## amorphous In-Ga-Zn-O (In:Ga:Zn = 1:1:4), Zn atom (bonded to 4 O; 2.51 Å from the defect) at an O vacancy holding one H (charge -1; as H on metal; the missing O was bonded to 1 In and 2 Zn; nearest metals Zn at 1.6 Å, Zn at 1.8 Å, In at 1.8 Å, In at 2.8 Å and Zn at 2.8 Å)
r2SCAN results
remark: such values missed their lab check; a learned potential made the glass; metals trap two of the electrons, and in HSE06 such forms are almost never as stable as charge +1
⁶⁷Zn quadrupolar coupling constant C_Q: -18.4 MHz
asymmetry ηQ of the quadrupole coupling tensor: 0.33

## reaction Mo((CH3)3CN)2(N(CH3)2)2* → Mo((CH3)3CN)2(CH3NCH2)(N(CH3)2)* + H* on Si-terminated tetragonal MoSi2(112) precovered with 4.8 Cl per nm², surface cell area 1.65 nm²
harmonic transition-state theory on optB88-vdW//rev-vdW-DF2 results
remark: the same calculation in rev-vdW-DF2 missed its lab check on clean surfaces' barriers; the surface itself rearranges; the layer rearranges into a higher form than its reference, and a lower one may exist; any barrier to entering the layer is left out; may be too fast, as any rise to the separated fragments isn't counted
log10 of the reactive sticking coefficient at 300 °C, neglecting site blocking by the layer: -10.7

## single-layer WSe₂, one impact of a neutral 25 eV H atom, incident along the normal, aimed at a point 0.1 Å from the highest W atom, on a line that passes 1.84 Å from Se at the top and 1.87 Å from Se at the top, slab at 0 K, at the moment of the greatest force on the projectile
PBEsol on r2SCAN geometries results
remark: not checked against measurements; one trajectory, not a mean
PE vs. resting slab + distant projectile: 24.63 eV

## non-crystalline In-Zn oxide of metal composition In:Zn = 1:2, O atom (bonded to 3 In and 1 Zn at 1.94 to 2.47 Å), defect-free quenched configuration #7
HSE06 on r2SCAN geometries results
remark: such values missed their lab check; a learned potential made the glass
¹⁷O quadrupolar coupling constant C_Q: 2.97 MHz

## pristine (001) facet of m-HfO₂, Ru atom (bonded to 7 C, and to O of the surface) of intact adsorbed Ru(EtCp)2, θ = 0.95 nm⁻²
r2SCAN+rVV10 results
remark: the surface is metastable, as it has a lower form; partly dissociated, with a bond stretched by over 18%; a bond of the surface opens
smallest bonded Ru–C distance: 2.10 angstrom
d_max(Ru–C): 2.35 angstrom
Ru–O bond length to the surface: 2.07 angstrom
height above the topmost non-hydrogen atom of the adsorbate-free surface: 1.9 angstrom

## amorphous In-Ga-Zn-O (In:Ga:Zn = 2:3:1), O atom (neighbours Ga at 1.81 Å (which has 4 O), Ga at 1.87 Å (4 O), Zn at 1.92 Å (4 O); 2.65 Å from the defect) at an O vacancy (charge 0; the missing O was bonded to 1 In, 2 Ga and 1 Zn; nearest metals In at 1.6 Å, Ga at 1.7 Å, Ga at 2.3 Å, Zn at 2.8 Å and Ga at 3.4 Å)
LAK ΔSCF on r2SCAN geometries results
remark: not checked against measurements; a learned potential made the glass
O 1s core-level shift (CLS) from the mean O binding energy in the pristine film: 0.63 eV

## gas-phase oxidative addition Pt(CH3)2(cod) + CH3CH2I → Pt(C2H5)(CH3)2(cod)I, cod: 1,5-cyclooctadiene
ωB97M-V//ωB97X-D3(BJ) results
remark: this method missed its lab check on transition metals' reaction enthalpies
molar reaction enthalpy ΔrH at T = 298 K: -14.9 kJ mol⁻¹
Gibbs free energy of reaction at 100 °C and 1 bar: 55.7 kJ mol⁻¹
Gibbs free energy of reaction at 200 °C and 1 bar: 75.3 kJ mol⁻¹
Gibbs free energy of reaction at 300 °C and 1 bar: 94.8 kJ mol⁻¹
Gibbs free energy of reaction at 400 °C and 1 bar: 114.4 kJ mol⁻¹

## non-crystalline Ga-Zn oxide of metal composition Ga:Zn = 2:1, O atom (neighbours Ga at 1.87 Å (which has 3 O), Ga at 1.88 Å (5 O), Ga at 1.98 Å (5 O); 3.06 Å from the defect) at an O vacancy (charge 0; the missing O was bonded to 3 Ga; nearest metals Ga at 1.4 Å, Ga at 1.6 Å, Ga at 2.0 Å, Zn at 3.4 Å and Ga at 3.5 Å), convolved with a 1 eV broadening function, energies calibrated on the observed peak of ZnO
r2SCAN with a full core hole results
remark: not checked against measurements; a learned potential made the glass
O K-edge σ_abs at peak 1 of 5: 0.79 Mb
O K-edge absorption cross section at the 2nd of 5 peaks: 0.74 Mb
O K-edge absorption cross section at the 3rd of 5 peaks: 0.95 Mb
O K-edge absorption cross section at the 4th of 5 peaks: 0.75 Mb
O K-edge absorption cross section at the 5th of 5 peaks: 0.40 Mb

## (101) surface of α-cristobalite SiO₂ with 4.9 Q³ silanols/nm², band of the bend of CH bonded to two C and Ir (the highest in wavenumber of 5 such; 3 modes per cell) at the reacting site after the step O-H* + Ir(MeCp)(chd) → O-Ir(chd)* + MeCpH (chd = 1,3-cyclohexadiene), cell area 1.6 nm²
r2SCAN+rVV10 results
remark: not checked against measurements; the product may have lower forms
IIR per cell (E ⊥ surface): 3.6 km/mol

## wurtzite aluminum nitride (P6₃mc), Hf–vacancy complex (Hf_{Al}–V_{Al}), charge -1, spin 1/2, about C1 symmetry, nucleus: Al with 4 N at 1.87 to 1.89 Å, 1.87 Å from the atom with the most spin
DD-PBE0 on HSE06 geometries results
remark: the isotropic part lacks core polarization
isotropic hyperfine parameter a for ²⁷Al: -29.5 MHz
b(²⁷Al) = (A∥ − A_iso)/2: 1.33 MHz

## diamond cubic silicon, Bi–C complex (Bi_{Si}–C_{Si}), total magnetic moment 0 μB for q = +1 and 1 μB for q = 0
HSE06 results
(1+/0) donor level above the valence band: 0.78 eV
(1+/0) donor level below the conduction band: 0.36 eV

## initially bare GaN(10-10), after replacing 2 N by 3 O at 4.1 places per nm², 0.99 nm² surface cell
HSE06//r2SCAN+rVV10 results
surface-modification-induced change in vacuum level relative to the electrostatic potential at the slab center: 1.37 eV

## InGaZnO₄ (IGZO) (P2/m), W on the Ga site (W_{Ga}), Ga and Zn ordered in rows, charge +2, spin 1/2, about Cs symmetry, nucleus: Ga with 5 O at 1.85 to 2.14 Å, 3.4 Å from the atom with the most spin, mean of 2 alike
HSE06 results
remark: sensitive to the k-mesh; the isotropic part lacks core polarization
⁶⁹Ga A-tensor eigenvalue of least magnitude: 16.3 MHz
middle principal value of A(⁶⁹Ga) by magnitude: 16.6 MHz
gallium-69 hyperfine parameter along the principal axis of strongest coupling: 18.8 MHz

## TaN(001)/a-Al₂O₃/TaN(001) (+4.8 O/nm²), Al atom (bonded to 5 O at 1.90 to 1.97 Å and 1 F at 1.91 Å; bonded to the added F; 4.0 Å into the amorphous Al2O3 from the electrode's outer plane) at F on O's site (2.1 Å into the amorphous Al2O3 from the electrode's outer plane) in a stack
r2SCAN ΔSCF results
remark: atoms' shifts narrowly missed their lab check; one small model of the interface; the stack has a lower, rebuilt form; the oxide's binding energies are probably too high
Al 2p core-electron binding energy (CEBE) from the Fermi level, with one-line calibration to experiment: 76.12 eV

## amorphous In-Zn oxide (In:Zn = 1:3), O atom (bonded to 1 In and 4 Zn; 3.29 Å from the defect) at an O vacancy (charge +2; the missing O was bonded to 4 Zn; nearest metals Zn at 1.8 Å, Zn at 1.9 Å, Zn at 2.0 Å, Zn at 2.1 Å and Zn at 3.0 Å)
r2SCAN results
remark: such values missed their lab check; a learned potential made the glass
¹⁷O quadrupolar coupling constant C_Q: 1.77 MHz
asymmetry ηQ of the quadrupole coupling tensor: 0.32

## zinc-blende gallium(III) phosphide, Pd on the Ga site (Pd_{Ga}), total magnetic moment 1 μB for q = -2 and 0 μB for q = -3
r2SCAN results
remark: such barriers missed their lab check, and real ones can be far lower
height of the crossing point above the initial-state minimum in the configuration coordinate diagram, electron capture at q = -2: 0.00 eV
Marcus barrier height for electron trapping at the defect with charge -2: 0.00 eV